Computed values

## regular Si-Si bond with added F near the interface of SiO2 on Si0.5Ge0.5(001) strained to Si, 1.6 Å deep in Si0.5Ge0.5, measured from interface 1
HISS results
remark: one site in one model; the passivant doesn't stay bonded at the defect; its depth differs with its charge; not checked against measurements
energy required to remove the F atom to a free neutral atom at fixed defect charge 0: 3.63 eV

## C_O-F complex near the a-Al2O3/a-InGaZnO4 interface, 6.3 Å deep in a-InGaZnO4, measured from interface 2
r²SCAN results
remark: one site in one model; includes a wider rearrangement of the stack; a lower state of another sort isn't counted; an unsure charge correction; its depth differs with its charge; not checked against measurements
binding energy E_b referenced to an isolated F atom, positive for a bound state, for the Fermi level at the valence band maximum of amorphous InGaZnO4: 2.54 eV
binding energy of F relative to a free F atom (positive if bound), Fermi level at midgap of amorphous InGaZnO4: 3.29 eV
E_bind of F (isolated-atom reference, positive = stable against loss of the atom), E_F at the amorphous InGaZnO4 CBM: 4.63 eV